compound, symmetry, case, method, result
manganese rhodium boride Mn2Rh6B, Fm-3m, -, PBEsol, density of states within about 0.2 eV of the Fermi level 1.109 states/eV per atom; spin polarisation near the Fermi level 56.88 %; shear modulus (Hill average) 105.9 GPa; Young's modulus (Hill average) 275.9 GPa; elastic constant C11 365.0 GPa; elastic constant C12 167.6 GPa
FePdNi4 intermetallic, C2/m, "(100) surface plane, 7.5 Å film", r²SCAN, density of states within about 0.2 eV of the Fermi level 0.769 states/eV per atom; spin polarisation near the Fermi level -64.46 %; largest spin moment on one atom 3.186 μB
(110)-oriented CsCl-type VRu surface, -, 4.2 Å film, PBEsol, density of states within about 0.2 eV of the Fermi level 1.149 states/eV per atom
CoPtCu2 intermetallic, P4mm, -, r²SCAN, density of states within about 0.2 eV of the Fermi level 0.583 states/eV per atom; mean Fermi velocity 4.171 10⁵ m/s; spin polarisation near the Fermi level -45.37 %; shear modulus (Hill average) 71.40 GPa; Young's modulus (Hill average) 190.0 GPa; elastic constant C11 327.4 GPa
lanthanum zinc silicide LaZnSi, P-6m2, "(11-20) surface plane, 16.7 Å film", HSE06, density of states within about 0.2 eV of the Fermi level 0.590 states/eV per atom
Ag4Cu5 intermetallic, P-1, "(001) surface plane, 11.6 Å film", r²SCAN, density of states within about 0.2 eV of the Fermi level 0.289 states/eV per atom
Mn3Co2 intermetallic, C2/m, -, SCAN+rVV10, density of states within about 0.2 eV of the Fermi level 1.327 states/eV per atom
Ti3Ru2Pt, P4/mmm, -, LDA, density of states within about 0.2 eV of the Fermi level 0.960 states/eV per atom
TaIr5 intermetallic, Cmmm, "(010) surface plane, 5.8 Å film", HSE03, density of states within about 0.2 eV of the Fermi level 0.674 states/eV per atom
Y6MnSn2 intermetallic, P-62m, "(10-10) surface plane, 20.9 Å film", PBEsol, density of states within about 0.2 eV of the Fermi level 0.965 states/eV per atom; spin polarisation near the Fermi level 18.20 %; largest spin moment on one atom 2.548 μB
barium tin copper selenide BaSnCuSe3, -, "(001) film, about 9 Å thick (on the ordered crystal's own axes), with S for the outermost Se", r²SCAN, density of states within about 0.2 eV of the Fermi level 0.593 states/eV per atom
Ba2AuSe, Pmmn, "(001) surface, 9.4 Å film", LDA, density of states within about 0.2 eV of the Fermi level 0.920 states/eV per atom